Calculated properties

[r²SCAN] hexagonal KMnH3 [P63/mmc]: spin polarisation of a current along its best direction = 0.0 %, largest altermagnetic splitting = 0.00 eV, mean altermagnetic splitting = 0.000 eV, lead of the best altermagnetic order over the best other = -7.6 meV per magnetic atom
[r²SCAN] Li3(CN2)(N3) [Cmcm]: net moment = 0.00 μB/atom
[GGA-PBE] tetragonal BeP2O6 (beryllium polyphosphate) [I4122]: theoretical least direct gap = 5.83 eV
[r²SCAN] monoclinic MgIn2SiP4 [Pc]: volume = 23.2 Å³/atom
[r²SCAN+U] rhombohedral NiCr2GeO6 [R3]: theoretical least direct gap = 2.92 eV
[GGA-PBEsol] rhombohedral RbBiTi2O6 [R3m], compare: mixture: volume in PBEsol = 12.63 Å³ per atom, formation energy in PBEsol = -2.445 eV per atom
[r²SCAN] tetragonal CuCr5S8 [I-4m2]: energy of formation = -0.95 eV/atom
[r²SCAN] cubic RbAu (rubidium auride) [Fm-3m]: energy of formation = -0.25 eV/atom
[r²SCAN] tetragonal CeSi2 (cerium disilicide) [I41/amd]: energy of formation = -0.68 eV/atom; vs measured: formation enthalpy = -50 kcal/mol (298 K)
[DD-r²SCANH] Be3(BO3)F3 [Cmc21]: theoretical band gap = 12.30 eV
[G0W0@r²SCAN] Cs2Se3 [Cmc21]: least direct gap by G0W0 from r2SCAN = 2.34 eV, excess of the least direct gap over the band gap by G0W0 from r2SCAN = 0.06 eV
[GGA-PBE] monoclinic Li2AlCrS4 [P2/c]: largest atomic moment = 2.60 μB, magnetisation = 0.00 T, lead of parallel spins over the best other order = -19 meV per magnetic atom
[HSE] tetragonal SnSe2 (stannic selenide) [I-42d]: theoretical band gap = 2.33 eV; vs measured: SnSe2 (phase not stated): band gap = 1.0 eV (single crystal, indirect)
[r²SCAN] tetragonal MgMnPt2 [I4/mmm]: net moment = 0.00 μB/atom
[HSE] triclinic Li3Tl3Br10 [P-1]: theoretical least direct gap = 2.60 eV
[r²SCAN] monoclinic CsInTe2 [C2/c]: energy of formation = -0.91 eV/atom
[r²SCAN+rVV10] monoclinic PdTeBr8 [C2/m]: volume = 31.2 Å³/atom
[r²SCAN] trigonal Mg2NbNi3As3 [P3m1]: energy of formation = -0.49 eV/atom
[r²SCAN+rVV10] tetragonal InPS4 [I-4]: energy of formation = -0.49 eV/atom
[r²SCAN] K2Si5S11 [P1]: energy of formation = -0.92 eV/atom
[r²SCAN+rVV10] CsMoI4 [C2/m]: density = 4.79 g/cm³, energy above competing phases = 63 meV/atom, cohesive energy = 2.91 eV/atom
[GGA-PBE] orthorhombic MnHfTaO6 [Fdd2]: volume = 13.2 Å³/atom
[r²SCAN+rVV10] monoclinic PdNb2S5 [C2/m]: volume = 18.8 Å³/atom
[HSE] monoclinic BeCO3 (beryllium carbonate) [Cc]: net moment = 0.00 μB/atom